Calculated properties

PBEsol ΔSCF on r²SCAN+rVV10 geometries predicts that a surface Al atom (bonded to 3 O and 2 F; 1.2 Å below the adsorbate-free surface's top heavy atom) beside reacted SiH2 (turned into FH2Si (with F from the slab, on Al)) on fluorinated α-Al2O3(0001), with 15.3 bridging F per nm² (coverage 0.73 per nm²) (remark: its lab check passed, but had no case like this; its calibration, in a metal, may not carry over; other products may be lower) has a binding energy Eb of the aluminum 2p3/2 level with respect to the vacuum level of the surface without adsorbates (calibrated to one measured line) of 81.32 eV.